Computed values

1. NbAlO4 (P21212): TASK calculated band gap 3.3 eV
2. In2AlGa3Te5Se (Cm): MS-B86bl mean electron mass 0.22 electron masses
3. Ge2STe (P21/m), (110) surface, 13.1 Å film: PBEsol electron affinity 4.3 eV
4. CdFe2O4 (I41/amd), neutral O interstitial, 28-atom cell, from the pure elements: MS-B86bl (remark: doubtful: it includes the strain energy of another functional's geometry) defect formation energy 1.8 eV
5. TiNb2Ba3O9 (P-3m1), neutral vacant Nb site, 30-atom cell, from the pure elements: r2SCAN-L (remark: doubtful: it includes the strain energy of another functional's geometry) defect formation energy 5.6 eV
6. Nb3VO10 (Pm): HSE06+D3 mean distance from V to its nearest neighbour 1.631 Å, mean distance from Nb to its nearest neighbour 1.719 Å
7. beta-GaS (P63/mmc), Zr-for-Ga substitution, 1 in 16: LDA net spin moment of the cell 1.032 μB, largest spin moment on one atom 0.420 μB
8. UAs (Fm-3m), La-for-U substitution, 1 in 16: PBEsol (remark: doubtful) net spin moment of the cell 33.92 μB
9. Ru2Si (Pnma), (010) surface, 4.0 Å film: r2SCAN surface energy 2.4 J/m²
10. kesterite-type ZnCu2GeTe4, Ni-for-Zn substitution, 1 in 4: r2SCAN substitution energy 0.9 eV
11. CuNi4Pt5 (P4/mmm): r2SCAN-L density of states within about 0.4 eV of the Fermi level 1.174 states/eV per atom, spin polarisation near the Fermi level -39.00 %, largest spin moment on one atom 0.798 μB
12. Co2AsTe2 (P63/mmc), sheet, 1 layer: HSE03 calculated band gap 0.0 eV
13. GeS (P3m1), 2D sheet, 3 layers: rVV10 cleavage energy 0.5 J/m²
14. GaPt2Ti (P63/mmc): r2SCAN energy of formation -0.9 eV per atom
15. Sb2Se2Te (R-3m), Cd-for-Sb substitution, 1 in 14: SCAN+rVV10 calculated widest gap near the Fermi level 0.552 eV, calculated gap between filled and empty levels 0.000 eV
16. Cs2SnCl6 (P-3m1): LDA mean electron mass 0.73 electron masses
17. ZrTi2Nb6 (C2/m), (100) surface, 9.6 Å film: r2SCAN+SOC density of states within about 0.2 eV of the Fermi level 1.315 states/eV per atom
18. 6H-RuBaO3 (P63/mmc), As-for-O substitution (site 1 of 2), 1 in 18: optB88-vdW density of states within about 0.4 eV of the Fermi level 0.673 states/eV per atom
19. Mn2YPN(100) (Cmcm), 7.1 Å film: LDA (remark: doubtful: it includes the strain energy of another functional's geometry) surface energy 2.4 J/m²
20. delafossite AlCuO2(11-20) (R-3m), 10.0 Å film: PBEsol+D3(BJ) ionization potential 4.7 eV
21. Co4MoTa (C2/m), neutral Mo antisite on the Co site (site 1 of 3), 36-atom cell: r2SCAN+rVV10 density of states within about 0.4 eV of the Fermi level 1.073 states/eV per atom, spin polarisation near the Fermi level -16.82 %, net spin moment of the cell 41.48 μB, largest spin moment on one atom 1.856 μB
22. PtRu(110) (P4/mmm), 5.7 Å film: PET-OMat-S (machine-learned potential) surface energy 2.4 J/m²
23. Ag6Pt5(001) (C2/m), 13.3 Å film: HSE12 work function 4.7 eV
24. CoCuLuAsP (C2221): PBEsol calculated band gap 0.0 eV
25. LiInI4O12, sheet: r2SCAN-L ionization potential 7.0 eV
26. BiSnIn2Au2 (R3m): PBEsol (remark: without LO-TO splitting) top optical phonon 131 cm⁻¹
27. MgZn3Se3Te (P3m1), (11-20) surface, 8.2 Å film: HSE06 electron affinity 3.3 eV
28. AgPt5Ca6(010) (Cmmm), 22.0 Å film: HSE06 work function 2.9 eV
29. MnZnFe4O8 (F-43m), neutral Mn-on-Fe antisite, 28-atom cell: HSE06 density of states within about 0.4 eV of the Fermi level 0.000 states/eV per atom, net spin moment of the cell 21 μB, largest spin moment on one atom 4.052 μB
30. Al4GaP2As3 (R3m): r2SCAN mean electron mass 0.34 electron masses
31. LaIn3Bi2 (C2/c), (001) surface, 18.4 Å film: PET-OMat-S (machine-learned potential) surface energy 0.3 J/m²
32. Ce4Rh12Si (Im-3m), neutral Rh vacancy (12-fold site), 34-atom cell: r2SCAN density of states within about 0.4 eV of the Fermi level 0.945 states/eV per atom